Simulation summary

Q: What does r2SCAN+SOC give for Sc3Ga5O12 (space group Ia-3d, #230)?
A: The spin splitting of the valence band is 0.00 meV, the spin-splitting coefficient αVB is 0.00 eV Å, the conduction-electron spin splitting is 0.00 meV and the spin-splitting parameter α of the conduction band is 0.00 eV Å.

Q: What does r2SCAN+SOC give for SrZrN2 (space group R-3m, #166)?
A: The spin splitting of the valence band is 0.00 meV, the spin-splitting coefficient αVB is 0.00 eV Å, the conduction-electron spin splitting is 0.00 meV and the spin-splitting parameter α of the conduction band is 0.00 eV Å.

Q: What does r2SCAN+SOC give for CH7NO (space group Pbca)?
A: The spin splitting of the valence band is 0.00 meV, the spin-splitting coefficient αVB is 0.00 eV Å, the conduction-electron spin splitting is 0.00 meV and the spin-splitting parameter α of the conduction band is 0.00 eV Å.

Q: What does r2SCAN+SOC give for TlAsF4 (space group C2)?
A: The spin splitting of the valence band is 1 meV, the conduction-electron spin splitting is 13 meV and the spin-splitting parameter α of the conduction band is 0.20 eV Å.

Task: estimate the r2SCAN+SOC result for YOAt (space group P4/nmm, #129).
Answer: spin splitting of the valence band 0.00 meV, spin-splitting coefficient αVB 0.00 eV Å, conduction-electron spin splitting 0.00 meV and spin-splitting parameter α of the conduction band 0.00 eV Å

Q: What does r2SCAN+SOC give for CsZnBr3 (space group C2/m)?
A: The spin splitting of the valence band is 0.00 meV, the spin-splitting coefficient αVB is 0.00 eV Å, the conduction-electron spin splitting is 0.00 meV and the spin-splitting parameter α of the conduction band is 0.00 eV Å.

Task: estimate the r2SCAN+SOC result for Cs2AgSb (space group Cmcm, #63).
Answer: spin splitting of the valence band 0.00 meV, spin-splitting coefficient αVB 0.00 eV Å, conduction-electron spin splitting 0.00 meV and spin-splitting parameter α of the conduction band 0.00 eV Å

Q: What does r2SCAN+SOC give for aurous sulfide (Au2S) (space group Cmcm, #63)?
A: The spin splitting of the valence band is 0.00 meV, the spin-splitting coefficient αVB is 0.00 eV Å, the conduction-electron spin splitting is 0.00 meV and the spin-splitting parameter α of the conduction band is 0.00 eV Å.

Task: estimate the r2SCAN+SOC result for CsTl2InCl4 (space group P2/m, #10).
Answer: spin splitting of the valence band 0.00 meV, spin-splitting coefficient αVB 0.00 eV Å, conduction-electron spin splitting 0.00 meV and spin-splitting parameter α of the conduction band 0.00 eV Å

Task: estimate the r2SCAN+SOC result for PbHgBr2 (space group R-3m, #166).
Answer: spin splitting of the valence band 0.00 meV, spin-splitting coefficient αVB 0.00 eV Å, conduction-electron spin splitting 0.00 meV and spin-splitting parameter α of the conduction band 0.00 eV Å

Q: What does r2SCAN+SOC give for AgGaGe2O6 (space group C2/c, #15)?
A: The spin splitting of the valence band is 0.00 meV, the spin-splitting coefficient αVB is 0.00 eV Å, the conduction-electron spin splitting is 0.00 meV and the spin-splitting parameter α of the conduction band is 0.00 eV Å.

Q: What does r2SCAN+SOC give for Na3LaBi2S6 (space group C2/m, #12)?
A: The spin splitting of the valence band is 0.00 meV, the spin-splitting coefficient αVB is 0.00 eV Å, the conduction-electron spin splitting is 0.00 meV and the spin-splitting parameter α of the conduction band is 0.00 eV Å.